DFT results

r²SCAN gives Rb2CdPu3O12 (P1) a ΔE_hull of 46 meV per atom, a cohesive energy of 4.88 eV atom⁻¹, a theoretical density of 6.05 g/cm3 and a spin-orbit-corrected formation energy per atom of -2.388 eV atom⁻¹. r²SCAN predicts that RbHTeOF4 (C2/c) has an average Bader volume per Rb atom of 26.4 Å³, an average Bader volume per H atom of 1.5 Å³, an average Bader volume per Te atom of 16.5 Å³, an average Bader volume per O atom of 17.4 Å³ and an average Bader volume per F atom of 16.6 Å³. r²SCAN gives YPdAl₄Ge₂ (R3̄m, rhombohedral) an incompressibility of 92 GPa. r²SCAN predicts that WMnB (Pmma, orthorhombic) has an elastic tensor component C44 of 224 GPa, an elastic tensor component C55 of 189 GPa and an elastic tensor component C66 of 229 GPa. r2SCAN+rVV10 predicts that C₃H₄KN₇O (P2₁, monoclinic) has an occupation n_3p per K atom of 6.0, a barycentre of the filled part of the K 3p band referenced to the valence band edge Ev of -11.17 eV, an occupation n_2p per C atom of 2.4, a barycentre of the filled part of the C 2p band referenced to the valence band edge Ev of -5.56 eV, an occupation n_2p per O atom of 5.1 and a barycentre of the filled part of the O 2p band referenced to the valence band edge Ev of -3.13 eV. r²SCAN gives CeFeSi-type TbTiGe an occupation n_4p per Ge atom of 3.3 and a mean energy of the filled germanium 4p states measured from the Fermi level of -2.34 eV. r²SCAN gives Ca₂Pd₃AuSi₄ (P4̄m2, tetragonal) an incompressibility of 113 GPa. r2SCAN+U predicts that ZnCo3(P2O7)2 (P21/c) has a nearest-neighbour bond length d(P–O) of 1.50 angstrom, a nearest-neighbour bond length d(Co–O) of 2.03 angstrom and a nearest-neighbour bond length d(Zn–O) of 2.09 angstrom. r²SCAN predicts that ScZr2Cu3Al3 (Amm2) has an incompressibility of 123 GPa. r²SCAN predicts that NaYbAsS₄ (Ama2, orthorhombic) has a formation energy per atom of -1.1 eV atom⁻¹. r²SCAN predicts that Sr₂ZnHfS₅ (Cmc2₁, orthorhombic) has a G of 30.3 GPa, a Young's modulus of elasticity of 76.1 GPa, a Poisson's ratio σ of 0.26, a theoretical density of 4.69 g/cm3, a bulk modulus B of 51.3 GPa and a universal elastic anisotropy (AU) of 0.61. r²SCAN predicts that CuZrTiSe₄ (Imma, orthorhombic) has a total magnetic moment per atom of 0.1 μB/atom. r²SCAN gives HfZr2Rh2CuAl3 (Amm2) an elastic tensor component C44 of 78.4 GPa, an elastic tensor component C55 of 96.4 GPa and an elastic tensor component C66 of 100 GPa. r2SCAN+rVV10 gives AgHg₂NpO₆ (P1̄, triclinic) an Ag-site Vzz of 16.3 ×10²¹ V/m² and an EFG asymmetry (Ag) of 0.97. r²SCAN gives NdCu₄P₂ (Pnnm, orthorhombic) a formation energy per atom of -0.6 eV atom⁻¹. r²SCAN gives CaMg₃Si₄O₁₂ (C2, monoclinic) a G of 66.1 GPa, a Young's modulus of elasticity of 163 GPa, a Poisson's ratio σ of 0.24, a theoretical density of 3.20 g/cm3, a bulk modulus B of 94.1 GPa and a universal elastic anisotropy (AU) of 0.98. r2SCAN+rVV10 gives Y2BrCl2 (C2/m) a bandgap pressure coefficient αP of -24.3 meV/GPa, a calculated ∂Eg/∂(ln V) of 0.87 eV, a calculated aV (lowest direct gap) of 0.42 eV and a bulk modulus B of 35.7 GPa. r2SCAN+rVV10 predicts that BiSn₃Se₆ (P2₁/m, monoclinic) has a mean atomic volume of 28 Å^3/atom. r2SCAN+rVV10 predicts that TaNbSe₄ (P6̄m2, hexagonal) has a m* of holes parallel to the (001) plane of 1.3 mₑ and a c-axis hole effective mass of 13 mₑ. r²SCAN predicts that NdPdSn (P-62m) has a density of electronic states at εF of 0.32 per eV per atom. r2SCAN+SOC predicts that In(NH3)3Cl3 (P-1) has a hole-band spin splitting of 0.00 meV, a valence-band linear Rashba/Dresselhaus spin-splitting coefficient of 0.00 eV Å, a spin-orbit-induced spin splitting in the conduction band of 0.00 meV and a linear spin-splitting coefficient of the conduction band of 0.00 eV Å. r²SCAN predicts that Mg₄Ag₂Ga (R3̄m, rhombohedral) has an Im ε_inter at ħω = 3 eV of 5.5 and an Im ε_inter at ħω = 5 eV of 1.7. r2SCAN shifted to the HSE06 gap gives Nd₄Zr₃O₁₂ (P1̄, triclinic) a principal index of refraction at λ = 589 nm with vibration direction 39° from c of 2.02, a principal refractive index at 589 nm (36° from a) of 2.05 and a 589 nm refractive index along an indicatrix axis inclined at 28° to b of 2.06. r2SCAN+U gives BeMoF₅ (C2/c, monoclinic) an occupation n_4d per Mo atom of 3.8, a barycentre of the filled part of the Mo 4d band referenced to the valence band edge Ev of -2.24 eV, an occupation n_2p per F atom of 5.6 and a barycentre of the filled part of the F 2p band referenced to the valence band edge Ev of -4.44 eV. r²SCAN gives Mg₃Ag₂Al₄ (C2/m, monoclinic) an absorption cross section per unit volume of a small sphere in water from 400 to 700 nm of 8.4 μm²/μm³ and an absorption cross section per unit volume of a small sphere in water from 700 to 1350 nm of 2.4 μm²/μm³. r²SCAN gives Ti₈WBi₂ (C2/m, monoclinic) a mean atomic volume of 19 Å^3/atom. r²SCAN gives MgAu₁₀ (C2/m, monoclinic) an absorption cross section per unit volume of a small sphere in water from 400 to 700 nm of 30 μm²/μm³ and an absorption cross section per unit volume of a small sphere in water from 700 to 1350 nm of 1.2 μm²/μm³. r2SCAN+rVV10 gives CaFe(NO)(CN)₅·4H₂O (P1̄, triclinic) a ΔE_hull of 318 meV per atom, a cohesive energy of 4.67 eV atom⁻¹ and a theoretical density of 1.82 g/cm3. r²SCAN predicts that Zr₂Ni₄InAl (P3̄m1, trigonal) has an incompressibility of 155 GPa. r²SCAN gives Sr₂Pt₄GaGe₃ (P4̄m2, tetragonal) an Im ε_inter at ħω = 0.5 eV of 80, an Im ε_inter at ħω = 0.75 eV of 42, an Im ε_inter at ħω = 1 eV of 38, an Im ε_inter at ħω = 1.25 eV of 27, an Im ε_inter at ħω = 1.5 eV of 18 and an Im ε_inter at ħω = 2 eV of 15. r²SCAN gives LiMnIrH₆ (F4̄3m, cubic) a cohesive energy with SOC of 3.14 eV atom⁻¹. r2SCAN shifted to the HSE06 gap gives Ge₃Si (P4̄m2, tetragonal) a n⊥c (λ = 589 nm) of 4.68 and a refractive index at 589 nm for light polarized along c of 4.64.